Calculated properties

the body-centred cubic Mo(110) / melt-quenched MoO$_{2}$ / body-centred cubic Mo(110) structure with a MoO$_{2}$ thickness near 7 Å (lowest-energy of 3 small samples, layers listed bottom to top, close-packed rows parallel) was studied in PBEsol + Landauer transport (remark: the same calculation in r2SCAN missed its lab check on sharp joins of pure metals; a learned potential made the glass; the film has reacted with the leads; its magnetic state is unsure), where its spin-up RA product equals 12.7 fΩ m² and its RA_↓ equals 11.9 fΩ m².

Within LDA + Landauer transport, the (33$\bar{6}$1) TB in TaN (WC structure) (remark: the same calculation in r2SCAN missed its lab check on pure metals' clean boundaries; sensitive to the cell, as the crystal has few channels; its magnetic state is unsure) is found to have a spin-up RA product of 128 fΩ m² and a RA_↓ of 148 fΩ m².

Within LDA + Landauer transport, nickel replacing aluminum at a Σ5 (310)[001] symmetrical tilt boundary in CsCl-structured RuAl (solute coverage of 3.55 nm⁻²) (remark: the same calculation in r2SCAN missed its lab check on pure metals' clean boundaries; what a magnetic solute adds depends strongly on the functional; the functionals differ on the solute's moment; may not be converged; its magnetic state is unsure) is found to have a spin-up RA product of 4.60 fΩ m² and a RA_↓ of 4.60 fΩ m².

Mn-decorated Σ11 (113)[1$\bar{1}$0] STGB of FCC Rh (solute in place of Rh, solute density per area 1.19 nm⁻²) was studied in PBEsol + Landauer transport (remark: the same calculation in r2SCAN missed its lab check on pure metals' clean boundaries; what a magnetic solute adds depends strongly on the functional; may not be converged), where its spin-up RA product equals 0.430 fΩ m² and its RA_↓ equals 0.490 fΩ m².

the Σ13 (510)[001] symmetric tilt grain boundary in fluorite CoSi2 was studied in r²SCAN + Landauer transport (remark: this method missed its lab check on pure metals' clean boundaries), where its spin-up RA product equals 3.20 fΩ m² and its RA_↓ equals 2.93 fΩ m².

Mo segregated at the fcc Cu Σ5 (310)[001] symmetric tilt GB (solute in place of Cu, solute density per area 2.47 nm⁻²) was studied in PBEsol + Landauer transport (remark: the same calculation in r2SCAN missed its lab check on pure metals' clean boundaries; what a magnetic solute adds depends strongly on the functional; the functionals differ on the solute's moment; may not be converged; its magnetic state is unsure), where its spin-up RA product equals 1.29 fΩ m² and its RA_↓ equals 1.29 fΩ m².

Co substituting for Al at the (211) twin boundary in θ-CuAl2 (solute coverage of 1.36 nm⁻²) was studied in r²SCAN + Landauer transport (remark: this method missed its lab check on pure metals' clean boundaries; may include another fault beside the boundary; what a magnetic solute adds depends strongly on the functional; the functionals differ on the solute's moment; may not be converged), where its spin-up RA product equals 2.15 fΩ m² and its RA_↓ equals 2.14 fΩ m².

Within LDA + Landauer transport, Mn_Ni substitution at the Σ3 (112)[1$\bar{1}$0] STGB in CsCl-type NiAl (solute coverage of 1.24 nm⁻²) (remark: the same calculation in r2SCAN missed its lab check on pure metals' clean boundaries; what a magnetic solute adds depends strongly on the functional; may not be converged) is found to have a spin-up RA product of 0.613 fΩ m² and a RA_↓ of 1.21 fΩ m².

the contact between the (111) face of face-centered cubic copper and the (0001) face of VSi$_{2}$ in the C40 structure (stacking listed from the bottom, 3:1 coincidence supercell, up to 1.7% strain, close-packed rows aligned) was studied in LDA + Landauer transport (remark: the same calculation in r2SCAN missed its lab check on sharp joins of pure metals; an idealized interface; its magnetic state is unsure), where its spin-up RA product equals 6.01 fΩ m² and its RA_↓ equals 6.01 fΩ m².

Within r²SCAN + Landauer transport, the (22$\bar{4}$3)[1$\bar{1}$00] symmetrical tilt boundary in hexagonal close-packed titanium (remark: this method missed its lab check; its magnetic state is unsure) is found to have a spin-up RA product of 6.56 fΩ m² and a RA_↓ of 6.54 fΩ m².

Within PBEsol + Landauer transport, the B20 CoSi(001) / 4 atomic planes of bcc Ta(110) / B20 CoSi(001) junction (films in order from the bottom, supercell of 5/12/5 surface cells, strained ≤ 3.2% to match, close-packed rows of each film at 8° then 8° to those of the film below) (remark: the same calculation in r2SCAN missed its lab check on sharp joins of pure metals; an idealized interface; sensitive to the cell, as the crystal has few channels; its magnetic state is unsure) is found to have a spin-up RA product of 80.3 fΩ m² and a RA_↓ of 80.3 fΩ m².

Within PBEsol + Landauer transport, Co at the (11-21)[1-100] symmetric tilt grain boundary in hcp Ru (substituting for Ru, 2.39 solute atoms per nm²) (remark: the same calculation in r2SCAN missed its lab check on pure metals' clean boundaries; what a magnetic solute adds depends strongly on the functional; the functionals differ on the solute's moment; may not be converged) is found to have a spin-up RA product of 0.894 fΩ m² and a RA_↓ of 0.825 fΩ m².

Within PBEsol + Landauer transport, the hcp Ru(0001) / 12 atomic planes of O-terminated rutile RuO2(100) / hcp Ru(0001) junction (bottom layer first, 12, 5 and 12 surface cells matched in that order, strain at most 3%, close-packed rows parallel) (remark: the same calculation in r2SCAN missed its lab check on sharp joins of pure metals; an idealized interface; a layer is distorted or partly rebuilt; its magnetic state is unsure; a lower structure may exist) is found to have a spin-up RA product of 5.40 fΩ m² and a RA_↓ of 5.40 fΩ m².

Within r²SCAN + Landauer transport, the W(110)/CoSi(001) (bcc/B20) heterostructure (stack order bottom → top, 8:3 coincidence-lattice match, strained by at most 1.9%, twist angle 10° between consecutive crystals' close-packed rows) (remark: this method missed its lab check on sharp joins of pure metals; an idealized interface; sensitive to the cell, as the crystal has few channels) is found to have a spin-up RA product of 52.0 fΩ m² and a RA_↓ of 56.4 fΩ m².

the D022 Al3Ti(112) / 7.3 O atoms per nm² / D022 Al3Ti(112) junction (sequence from the lowest layer up, close-packed rows parallel, top and bottom leads aligned) was studied in PBEsol + Landauer transport (remark: the same calculation in r2SCAN missed its lab check on sharp joins of pure metals; an idealized interface; its magnetic state is unsure; a lower structure may exist), where its spin-up RA product equals 3.45 fΩ m² and its RA_↓ equals 3.45 fΩ m².

the Σ3 (112) twin boundary in B20 CoSi was studied in r²SCAN + Landauer transport (remark: this method missed its lab check on pure metals' clean boundaries; sensitive to the cell, as the crystal has few channels), where its spin-up RA product equals 72.8 fΩ m² and its RA_↓ equals 79.3 fΩ m².

Within PBEsol + Landauer transport, the fcc Cu(111) / 1 atomic plane of hcp Ru(0001) / fcc Cu(111) junction (stack listed bottom to top, 13:12:13 surface unit cells, maximum strain 1.8%, twist between close-packed rows of successive crystals 16° then 16°, leads aligned) (remark: the same calculation in r2SCAN missed its lab check on sharp joins of pure metals; an idealized interface; a layer is distorted or partly rebuilt; its magnetic state is unsure; a lower structure may exist) is found to have a spin-up RA product of 0.894 fΩ m² and a RA_↓ of 0.894 fΩ m².

the hcp Ru(0001) / 14.7 O atoms per nm² / CsCl-type NiAl(110) junction (listed from the bottom up, matched at 13:7 surface cells, strained by up to 1.1%, close-packed rows parallel) was studied in PBEsol + Landauer transport (remark: the same calculation in r2SCAN missed its lab check on sharp joins of pure metals; an idealized interface; its magnetic state is unsure; a lower structure may exist), where its spin-up RA product equals 5.41 fΩ m² and its RA_↓ equals 5.41 fΩ m².

the B20 CoSi(001) / 7 atomic planes of N-terminated rock-salt TiN(111) / B20 CoSi(001) junction (films in order from the bottom, supercell of 5/12/5 surface cells, strained ≤ 2.4% to match, close-packed rows of each film at 7° then 7° to those of the film below) was studied in PBEsol + Landauer transport (remark: the same calculation in r2SCAN missed its lab check on sharp joins of pure metals; an idealized interface; may not be converged; sensitive to the cell, as the crystal has few channels; its magnetic state is unsure), where its spin-up RA product equals 71.8 fΩ m² and its RA_↓ equals 67.1 fΩ m².

Within PBEsol + Landauer transport, substitutional Co on the Si site at the (112)[1$\bar{1}$0] symmetric tilt grain boundary of C11b MoSi$_{2}$ (solute coverage of 1.22 nm⁻²) (remark: the same calculation in r2SCAN missed its lab check on pure metals' clean boundaries; what a magnetic solute adds depends strongly on the functional; the functionals differ on the solute's moment; may not be converged; sensitive to the cell, as the crystal has few channels) is found to have a spin-up RA product of 139 fΩ m² and a RA_↓ of 44.6 fΩ m².

intergranular Mn in bcc Mo (Σ19 (116)[1$\bar{1}$0] symmetric tilt boundary) (solute in place of Mo, solute density per area 1.63 nm⁻²) was studied in LDA + Landauer transport (remark: the same calculation in r2SCAN missed its lab check on pure metals' clean boundaries; what a magnetic solute adds depends strongly on the functional; the functionals differ on the solute's moment; may not be converged; its magnetic state is unsure), where its spin-up RA product equals 1.50 fΩ m² and its RA_↓ equals 1.50 fΩ m².

Within PBEsol + Landauer transport, Co-decorated Σ11 (113)[1$\bar{1}$0] STGB of FCC Ir (solute in place of Ir, solute density per area 1.17 nm⁻²) (remark: the same calculation in r2SCAN missed its lab check on pure metals' clean boundaries; what a magnetic solute adds depends strongly on the functional; may not be converged) is found to have a spin-up RA product of 0.643 fΩ m² and a RA_↓ of 0.581 fΩ m².

Within r²SCAN + Landauer transport, the bcc W(110) / 1 atomic plane of hcp Ti(0001) / bcc W(110) junction (bottom layer first, 15, 14 and 15 surface cells matched in that order, strain at most 1.3%, close-packed rows parallel) (remark: this method missed its lab check on sharp joins of pure metals; an idealized interface; a layer is distorted or partly rebuilt) is found to have a spin-up RA product of 2.33 fΩ m² and a RA_↓ of 2.33 fΩ m².

the D513 Ni2Al3(11-20) / 7 atomic planes of N-terminated rock-salt TiN(111) / D513 Ni2Al3(11-20) junction (films in order from the bottom, supercell of 3/14/3 surface cells, strained ≤ 4.1% to match, close-packed rows of each film at 17° then 17° to those of the film below) was studied in LDA + Landauer transport (remark: the same calculation in r2SCAN missed its lab check on sharp joins of pure metals; an idealized interface; its magnetic state is unsure; a lower structure may exist), where its spin-up RA product equals 11.6 fΩ m² and its RA_↓ equals 11.6 fΩ m².

the hcp Ru(0001) / about 10 Å of melt-quenched Ti$_{2}$ON / hcp Ru(0001) junction (lowest-energy of 3 small samples, layers listed bottom to top, close-packed rows parallel) was studied in PBEsol + Landauer transport (remark: the same calculation in r2SCAN missed its lab check on sharp joins of pure metals; a learned potential made the glass; the film is partly ordered; its magnetic state is unsure), where its spin-up RA product equals 11.2 fΩ m² and its RA_↓ equals 11.2 fΩ m².

the hcp Ti(0001) / bcc Mo(110) junction (listed from the bottom up, matched at 14:15 surface cells, strained by up to 0.7%, close-packed rows parallel) was studied in LDA + Landauer transport (remark: the same calculation in r2SCAN missed its lab check; an idealized interface; may not be converged; its magnetic state is unsure), where its spin-up RA product equals 4.66 fΩ m² and its RA_↓ equals 4.66 fΩ m².

Ti on the Al site at the Σ5 (210)[001] symmetric tilt grain boundary of L1_2 Al$_{3}$Sc (solute coverage of 0.89 nm⁻²) was studied in PBEsol + Landauer transport (remark: the same calculation in r2SCAN missed its lab check on pure metals' clean boundaries; what a magnetic solute adds depends strongly on the functional; the functionals differ on the solute's moment; may not be converged; its magnetic state is unsure), where its spin-up RA product equals 4.01 fΩ m² and its RA_↓ equals 3.85 fΩ m².

the fcc Rh(111) / Al-terminated θ-CuAl2(110) junction (stacking listed from the bottom, 3:1 coincidence supercell, up to 2.6% strain, close-packed rows aligned) was studied in r²SCAN + Landauer transport (remark: this method missed its lab check on sharp joins of pure metals; an idealized interface; it has moments that may be an artifact), where its spin-up RA product equals 3.26 fΩ m² and its RA_↓ equals 3.34 fΩ m².

Within LDA + Landauer transport, the fcc Cu(111) / CsCl-type RuAl(110) junction (listed from the bottom up, matched at 18:8 surface cells, strained by up to 1.3%, close-packed rows parallel) (remark: the same calculation in r2SCAN missed its lab check on sharp joins of pure metals; an idealized interface; its magnetic state is unsure) is found to have a spin-up RA product of 1.99 fΩ m² and a RA_↓ of 1.99 fΩ m².

the C54 TiSi2(001) / 4 atomic planes of hcp Ti(0001) / C54 TiSi2(001) junction (in bottom-up order, commensurate supercell of 7:19:7 surface cells, at most 1.2% strain, close-packed directions of adjacent crystals misoriented by 11° then 11°, a shortest and c longest) was studied in r²SCAN + Landauer transport (remark: this method missed its lab check on sharp joins of pure metals; an idealized interface; a lower structure may exist), where its spin-up RA product equals 8.49 fΩ m² and its RA_↓ equals 8.50 fΩ m².

substitutional Co (Si site) at the (110) twin boundary of NiSi in the MnP structure (solute coverage of 2.94 nm⁻²) was studied in r²SCAN + Landauer transport (remark: this method missed its lab check on pure metals' clean boundaries; what a magnetic solute adds depends strongly on the functional; may not be converged), where its spin-up RA product equals 3.19 fΩ m² and its RA_↓ equals 3.34 fΩ m².

the bcc W Σ9 (114)[1$\bar{1}$0] symmetrical tilt grain boundary containing Co (solute in place of W, solute density per area 1.17 nm⁻²) was studied in r²SCAN + Landauer transport (remark: this method missed its lab check on pure metals' clean boundaries; the functionals differ widely on the added resistance; what a magnetic solute adds depends strongly on the functional; the functionals differ on the solute's moment; may not be converged), where its spin-up RA product equals 2.74 fΩ m² and its RA_↓ equals 2.60 fΩ m².